Computed values

Calculations on a Zn atom (bonded to 4 O; 3.67 Å from the defect) at an O vacancy (charge +2; the missing O was bonded to 2 In and 1 Zn; nearest metals In at 2.2 Å, In at 2.4 Å, Zn at 2.6 Å, Zn at 3.7 Å and Zn at 3.7 Å) in amorphous InGaZnO4 of low density (5.53 g/cm³) with HSE06 on r²SCAN geometries (remark: such values missed their lab check; a learned potential made the glass) yield a quadrupole coupling C_Q of ⁶⁷Zn of -22.0 MHz.